First-principles data

layered double perovskite Cs4Bi2CdCl12
functional: r2SCAN+rVV10
first-order pressure coefficient of the electronic gap: -62.2 meV/GPa
theoretical dE_g/d ln V: 1.22 eV
bulk modulus (K): 19.6 GPa

InGeF7 in P21, #4
functional: r2SCAN
first-order pressure coefficient of the electronic gap: 113 meV/GPa
theoretical dE_g/d ln V: -5.75 eV
theoretical change in the smallest direct energy gap per unit volumetric strain: -5.75 eV
bulk modulus (K): 50.8 GPa

Ag3Bi3TiSe8 in R-3m, #166
functional: r2SCAN+rVV10
first-order pressure coefficient of the electronic gap: -50.8 meV/GPa
theoretical dE_g/d ln V: 2.89 eV
theoretical change in the smallest direct energy gap per unit volumetric strain: 2.91 eV
bulk modulus (K): 56.9 GPa

BaSrMgWO6 in F-43m, #216
functional: r2SCAN
first-order pressure coefficient of the electronic gap: 8.6 meV/GPa
theoretical dE_g/d ln V: -1.20 eV
theoretical change in the smallest direct energy gap per unit volumetric strain: -1.29 eV
bulk modulus (K): 140 GPa